First-principles data

monoclinic Co2K6O7 [P21/c, No. 14], (10-2)-oriented surface
functional: r2SCAN+U
surface energy γ: 0.35 J/m^2

A-site-ordered perovskite Co2LaBaO6
functional: DFT-r2SCAN
V/N: 11.6 Å3/atom

monoclinic Sn3Ga2La2 [C2/m, No. 12]
functional: DFT-r2SCAN
theoretical density: 6.66 g/cm³
energy relative to competing phases: 94 meV per atom
crystal binding energy relative to isolated atoms: 3.93 eV per atom
N(EF): 0.44 per eV per atom

rhombohedral PrBa2SbO6 [R-3, No. 148]
functional: DFT-r2SCAN
formation energy from the elements: -2.83 eV per atom

CaCuCd2 [Cmcm]
functional: DFT-r2SCAN
total magnetic moment per atom: 0.00 μB/atom

half-Heusler SnPdTi, (100)-oriented surface
functional: DFT-r2SCAN
surface energy γ: 1.69 J/m^2

rhombohedral SnInNi3Se2 [R-3m, No. 166]
functional: r2SCAN+rVV10, for the best-conducting or the mean polarisation
remark: above a zero of ε1 at 1.45 eV that is too damped to count
first plasmon energy Ep (best-conducting or mean polarisation): 15.97 eV

rhombohedral ZnMgTeSe [R3m, No. 160]
functional: DFT-r2SCAN
formation energy from the elements: -0.99 eV per atom

Mn3Si [Pm-3n]
functional: DFT-r2SCAN
remark: the magnetic order is undecided
total magnetic moment per atom: 0.00 μB/atom

AgAl3As2Se2 [P-4m2]
functional: DFT-r2SCAN
formation energy from the elements: -0.67 eV per atom

rhombohedral Ti5CN4 [R-3m, No. 166]
functional: r2SCAN with the coupling to phonons
γ (r2SCAN, with SOC correction if any): 14.64 mJ/(mol K²)

cubic NiFe3H [Pm-3m, No. 221]
functional: DFT-r2SCAN
formation energy from the elements: 0.03 eV per atom

tetragonal AuMoTi2 [P4/mmm, No. 123]
functional: the Boltzmann equation for a metal (on r2SCAN's electron-phonon coupling, with PBEsol's spin-orbit correction)
electron mean free path λ at room temperature (r2SCAN, with any SOC correction): 3.6 nm
phonon contribution to the electrical resistivity at room temperature at the r2SCAN level, with any spin-orbit coupling (SOC) correction included: 35.74 μΩ·cm
electrical resistivity of a square nanowire 8 nm wide at room temperature (r2SCAN, with any SOC correction): 44.0 μΩ·cm
τ_Drude (300 K, r2SCAN, SOC-corrected where applicable): 8.2 fs
ρ_max/ρ_min over directions (r2SCAN, SOC-corrected where applicable): 1.03
phonon-limited resistivity at room temperature along the most conductive direction (r2SCAN, with any spin-orbit correction): 35.34 μΩ·cm

hexagonal Mo3Zn2O8 [P63mc, No. 186]
functional: Boltzmann equation in r2SCAN+U
off-diagonal share of the phonon thermal conductivity at room temperature (Hubbard-corrected r2SCAN): 3.37 %
lattice thermal conductivity anisotropy κ_max/κ_min at room temperature (r2SCAN+U, BTE): 1.60
lattice thermal conductivity along the least conductive direction at room temperature (BTE, r2SCAN+U): 7.12 W/m-K
mean phonon Γ/ω (r2SCAN+U, 300 K): 1.3 %
orientation-averaged phonon thermal conductivity at room temperature from r²SCAN+U Boltzmann transport calculations: 9.95 W/m-K

monoclinic Nb6C5 [C2/m, No. 12], (10-1)-oriented surface
functional: DFT-r2SCAN
surface energy γ: 1.98 J/m^2

Co13Ir2 [P-1], (11-2) surface
functional: DFT-r2SCAN
work function φ: 5.11 eV

Cd2SnSiAs4 [I-4]
functional: r2SCAN+rVV10
G: 29 GPa
Young modulus: 76 GPa

rhombohedral AlZnSbTe [R3m, No. 160], element: Zn
functional: r2SCAN, harmonic
frequency of the lowest-lying optic mode at the Brillouin-zone centre (r²SCAN, imaginary taken as negative): 48 cm^-1
highest q = 0 phonon frequency from the analytic part of the r2SCAN dynamical matrix: 320 cm^-1
minimum r2SCAN phonon frequency at cell-doubling zone-boundary points (negative if imaginary): 38 cm^-1
softest unstable phonon frequency calculated with the r2SCAN functional (negative, or 0 if there is none): 0 cm^-1
highest lattice vibrational frequency from the r2SCAN meta-GGA: 338 cm^-1
average phonon frequency ⟨ω⟩ calculated with r2SCAN: 162 cm^-1

cubic Sn2Tm2O7 [Fd-3m, No. 227], (110)-oriented surface
functional: DFT-r2SCAN
remark: 4f levels left out
ionization energy: 5.24 eV

AgZnGaS3 [I-42d]
functional: DFT-r2SCAN
formation energy from the elements: -0.73 eV per atom

tetragonal AlZn2CuTe4 [I-4, No. 82]
functional: DFT-r2SCAN
formation energy from the elements: -0.50 eV per atom

angelellite (Fe4O3(AsO4)2) [P-1], (10-2) surface
functional: r2SCAN+U
ionization energy: 7.34 eV

CaGe2O3 [Pnma]
functional: DFT-r2SCAN
total magnetic moment per atom: 0.00 μB/atom

Al2MgO4 spinel [Fd-3m, No. 227], temperature: 300
functional: Boltzmann equation in PET-MAD, on a structure that the potential relaxed and DFT didn't
κC/(κP + κC) at room temperature (phonon BTE, ML potential): 3.41 %
4ph share of the total scattering rate of heat-carrying phonons at room temperature (phonon BTE with an ML potential): 2.5 %
thermal-conductivity-weighted median phonon mean free path at room temperature from the BTE with a machine-learning interatomic potential: 70.1 nm
κph(300 K) along a from Boltzmann transport with a machine-learned force field: 33.59 W/m-K
bb component of the lattice thermal conductivity tensor at room temperature (BTE with MLIP force constants): 33.59 W/m-K
c-axis phonon thermal conductivity κph at room temperature (Boltzmann transport equation, MLFF): 33.59 W/m-K
lab value: thermal conductivity = 15 W/(m K) (ceramic), thermal conductivity = 14.6 W/(m K) (spinel, 300 K)

MgHfO3 [R-3]
functional: DFT-HSE06
computed band-gap energy: 6.76 eV

double perovskite TiNiLa2O6, (10-1)-oriented surface
functional: r2SCAN+U
surface energy γ: 1.33 J/m^2

alpha-V2Cu3O8
functional: Boltzmann equation in r2SCAN+U
relative contribution of phonon coherences to the lattice thermal conductivity at room temperature (BTE, r2SCAN+U): 15.00 %
mean phonon Γ/ω at room temperature (r2SCAN+U BTE): 4.00 %

rhombohedral RuY3O6 [R-3, No. 148]
functional: DFT-r2SCAN
remark: the magnetic order is undecided
energy gain of the FM state over the most stable alternative spin configuration: -1 meV per magnetic atom

orthorhombic WDyB4 [Pbam, No. 55]
functional: DFT-r2SCAN
lattice thermal conductivity along the most conductive direction at room temperature (BTE, r2SCAN): 44.66 W/m-K
lattice thermal conductivity enhancement on isotopic purification at room temperature (r2SCAN): 8.7 %

monoclinic BiYCaSrO6 [P21, No. 4], (100)-oriented surface
functional: DFT-r2SCAN
surface energy γ: 1.15 J/m^2

SiSe [Cmc21], temperature: 600, bands: hse06, carriers: holes, doping: 19
functional: AMSET (r2SCAN's bands fitted to HSE06's, with spin-orbit coupling)
p-type Seebeck coefficient S (10¹⁹ cm⁻³, 600 K, AMSET): 401 uV/K
maximum p-type power factor at 600 K from AMSET: 21.9 μW/(cm K²)
maximum p-type power factor along the best axis at 600 K from AMSET: 59.6 μW/(cm K²)
thermoelectric power factor (PF) anisotropy ratio, best/worst axis, with hole doping optimized for the best axis (AMSET, T = 600 K): 181.5
peak p-type ZT at 600 K with an assumed lattice thermal conductivity: 0.83

rhombohedral W7Ti [R-3m, No. 166], (01-18)-oriented surface
functional: r2SCAN+rVV10
work function φ: 4.89 eV